DFT results

Formula, Symmetry, System, Method, Remark, Surface energy [J m-2]
(11-20) rhombohedral In3Al2PSb4 surface, R3m, film 6.6 angstroms in thickness, r2SCAN+D4+SOC, doubtful: it includes the strain energy of another functional's geometry, 0.63
(11-20) trigonal FeCo3Ni2 surface, P3m1, film 4.9 angstroms in thickness, EAM (force field), -, 2.12
(010) monoclinic Sc4AsTe4 surface, C2/m, film 8.0 angstroms in thickness, TM, doubtful: it includes the strain energy of another functional's geometry, 0.92
(010) monoclinic LiCaGaN2 surface, P21/c, film 3.4 angstroms in thickness, DFT-PBEsol, -, 1.29
(100) tetragonal PbSn4SeTe4 surface, I4/mmm, film 8.8 angstroms in thickness, rev-vdW-DF2, doubtful: it includes the strain energy of another functional's geometry, 0.37
(11-20) rhombohedral TaMoN surface, R3m, film 7.4 angstroms in thickness, BEEF-vdW, doubtful: it includes the strain energy of another functional's geometry, 2.72
orthorhombic disilver sulfide (Ag2S), P212121, "(100) surface, film 8.8 angstroms in thickness", HISS, doubtful: it includes the strain energy of another functional's geometry, 0.03
Ni3Sn, I4/mmm, "(100) surface, 5.6 Å film", DFT (LDA), doubtful: it includes the strain energy of another functional's geometry, 2.09